monoclinic GaIn4P2As3(100) surface (C2, monoclinic) (film 9.3 angstroms in thickness) was studied in HSE06, where its calculated bandgap energy equals 1.42 eV.

Within r²SCAN+D3(BJ), tetragonal Cd5S2Se3(100) surface (I-4m2, tetragonal) (film 8.5 angstroms in thickness) is found to have a VBM depth below vacuum of 6.02 eV.

rhombohedral intermetallic SrMg2ScAu4 (R-3m, rhombohedral) was studied in PBEsol, where its length of lattice vector a equals 4.665 Å and its cell length c equals 26.52 Å.

Te substituting for Hg in Cu2HgSiS4 (Pmn21) (1 in 4) was studied in HSE06, where its ΔE_sub equals 2.53 eV.

trigonal Cd2MgS2Te (P3m1, trigonal) was studied in r²SCAN, where its length of lattice vector a equals 4.263 Å and its cell length c equals 10.54 Å.

Neutral Cu on the W site (Cu_W) (14-fold site) in monoclinic intermetallic WCu4 (Pm, monoclinic) (periodic cell with 30 atoms) was studied in HSEsol, where its density of states within about 0.4 eV of the Fermi energy equals 0.402 states/eV per atom.

The (100) facet of orthorhombic BaSr2O3 (barium strontium oxide) (Immm, orthorhombic) (film 9.2 angstroms in thickness) was studied in HSE06, where its CBM depth below vacuum equals 1.05 eV.

Within HSE12, rhombohedral Al2InBAs4(11-20) surface (R3m, rhombohedral) (film 5.9 angstroms in thickness) (remark: doubtful: it includes the strain energy of another functional's geometry) is found to have a surface energy of 0.51 J/m2.

Within r²SCAN, a Be-for-Ge substitution (Be_Ge) in rutile GeO2 (P4_2/mnm, tetragonal) (1 in every 8 substituted) is found to have a ΔE_sub of 3.20 eV.

An Au-for-Ge substitution (Au_Ge) (site 2 of 3) in wollastonite-type CaGeO3 (1 in every 6 substituted) was studied in GW (G₀W₀@r²SCAN) (remark: doubtful), where its calculated largest gap near EF equals 2.141 eV.

Within PBEsol, a (100)-oriented film of intermetallic Ti3PdAl2 (t_film ≈ 10 Å, surface ∥ parent {110}_tet, Ga replacing the outermost Al) is found to have a work function Φ of 4.00 eV.

Within PBEsol, the (001) facet of monoclinic SrY2F8 (strontium yttrium fluoride) (C2, monoclinic) (film 10.3 angstroms in thickness) is found to have a VBM depth below vacuum of 8.16 eV.

A neutral Si-on-Te antisite (site 2 of 2) in Y6SiTe3S2 (C2/m) (36-atom cell) was studied in r²SCAN+SOC, where its density of states within about 0.4 eV of the Fermi energy equals 0.350 states/eV per atom.

Within PBEsol, the (010) surface of MgTi4N5 (Immm) (8.4 Å film) is found to have a calculated bandgap energy of 0.00 eV.

Within LDA, the (100) facet of tetragonal SrPdSb (strontium palladium antimonide) (I4_1md, tetragonal) (film 11.2 angstroms in thickness) (remark: doubtful: it includes the strain energy of another functional's geometry) is found to have a surface energy of 0.98 J/m2.

Within r²SCAN, the (10-10) surface of Ti3Nb3GeSi2 (P-62m) (11.8 Å film) is found to have a density of states within about 0.2 eV of the Fermi energy of 0.812 states/eV per atom.

A neutral Ti-on-Zr antisite in TiZrCN (R3m) (28-atom cell, from the pure elements) was studied in PBEsol, where its E_f equals 0.15 eV.

Within HSE06, hexagonal intermetallic BaMg3(0001) surface (P6_3/mmc, hexagonal) (film 8.1 angstroms in thickness) is found to have a calculated bandgap energy of 0.00 eV.

Within PET-OMAD-S (machine-learned potential), a Se-for-S substitution (Se_S) (site 2 of 2) in rhombohedral La8As3PS4 (R-3m, rhombohedral) (1 in every 8 substituted) is found to have a ΔE_sub of 0.40 eV.

A neutral vacant Co site (Va_Co) in tetragonal intermetallic Mn3Co (I4/mmm, tetragonal) (periodic cell with 32 atoms) was studied in PBEsol (remark: doubtful), where its mean outward displacement of first-shell atoms from the defect site equals -0.018 Å and its largest host-atom relaxation distance equals 0.048 Å.

The (001) surface of ReAl12 (Im-3) (7.5 Å film) was studied in LDA (remark: doubtful), where its density of states within about 0.2 eV of the Fermi energy equals 0.309 states/eV per atom.

A Tl-for-Al substitution (Tl_Al) (5-fold site) in orthorhombic intermetallic CaZn2Al2 (Cmme, orthorhombic) (1 in every 12 substituted) was studied in HISS, where its density of states within about 0.4 eV of the Fermi energy equals 0.293 states/eV per atom.

monoclinic ZnMgHgBe3Te6 (Cm, monoclinic) was studied in HSEsol, where its hole effective mass (harmonic mean over directions) equals 0.391 m₀.

Within PBEsol, orthorhombic intermetallic Zr6Ru5Pd (Immm, orthorhombic) is found to have a Debye temperature ΘD from the average sound velocity of 333.2 K.

tetragonal intermetallic Zr2InAl (P4/mmm, tetragonal) was studied in r²SCAN+SOC, where its density of states within about 0.4 eV of the Fermi energy equals 0.625 states/eV per atom.

Within LDA, the (101) surface of Li4SSe (P4/mmm) (16.7 Å film) (remark: doubtful: it includes the strain energy of another functional's geometry) is found to have a surface energy of 0.41 J/m2.

Within HISS, the (100) facet of tetragonal Cs2NiBr5 (cesium nickel bromide) (I4mm, tetragonal) (film 11.3 angstroms in thickness) is found to have a VBM depth below vacuum of 7.21 eV.

monoclinic intermetallic MgY3Ni8 (Cm, monoclinic) was studied in r²SCAN, where its length of lattice vector a equals 8.607 Å, its unit cell dimension b equals 4.969 Å and its cell length c equals 8.635 Å.

tetragonal NaBH4 (P4_2/nmc, tetragonal) was studied in HSE06, where its calculated largest gap near EF equals 7.622 eV and its calculated occupied-unoccupied gap equals 7.622 eV.

Within SevenNet-0 (machine-learned potential), the (010) facet of monoclinic BaSn5Te6 (barium tin telluride) (C2/m, monoclinic) (film 6.8 angstroms in thickness) is found to have a surface energy of 0.30 J/m2.

Within HSE06, a Zn-for-Pt substitution (Zn_Pt) in cubic intermetallic PtAg3 (Pm-3m, cubic) (1 in every 8 substituted) (remark: doubtful: it includes the strain energy of another functional's geometry) is found to have a ΔE_sub of -0.20 eV.

Within r²SCAN, monoclinic Zr3Ta5C8 (zirconium tantalum carbide) (C2/m, monoclinic) is found to have a length of lattice vector a of 5.563 Å, a unit cell dimension b of 3.212 Å and a cell length c of 21.14 Å.